Calculated properties

[r2SCAN] Li2ThO3 (space group Cmmm): volume = 13.6 A^3/atom
[r2SCAN] GdRu15RhGe15 (space group R3): volume = 14.7 A^3/atom
[r2SCAN] half-Heusler HfRhAs (space group F-43m): volume = 18.3 A^3/atom
[r2SCAN] Li2Ba2Mg2Al2GeSiN8 (space group C2): volume = 12.6 A^3/atom